Computed values

When WIr4Al5 (No. 123) is calculated with r2SCAN+rVV10, the density of states within about 0.2 eV of the Fermi energy is 0.381 states/eV per atom.